Computed values

r2SCAN ΔSCF on r2SCAN+rVV10 geometries predicts that a surface Zr atom (bonded to 6 O, and to O of the adsorbate; 1.3 Å below the adsorbate-free surface's top heavy atom) beside the adsorbed product of the step O-Zr(C5H5)(NMe2)2* + H2O → O-Zr(C5H5)(NMe2)(OH)* + HNMe2 (earlier: ZrCp(NMe2)3 binds at O-H and loses NMe2 as HNMe2) on ZrO2(-111) (monoclinic, hydroxylated, bridging OH at 4.5 nm⁻²) (adsorption density 0.75 nm⁻²) (remark: its lab check passed, but had no case like this; its calibration, in a metal, may not carry over; the product may have lower forms; less sure for a transition metal in a compound) has a Zr 3d5/2 binding energy (referenced to the vacuum level of the adsorbate-free surface, calibrated to one measured line) of 186.39 eV.